Simulation summary

| Crystal | System | Method | Remark | E^f at E$_{F}$ of the metal electrode, vs. O$_{2}$ and N$_{2}$ molecules [eV] |
|---|---|---|---|---|
| O in place of N in the a-HfO$_{2}$ stack between TiN(001) electrodes | 4.2 Å inside the electrode from interface 1, at a site bonded to 6 Ti, 8.6×10¹³ per cm² | PBEsol | one site in one model; not checked against measurements | -1.61 |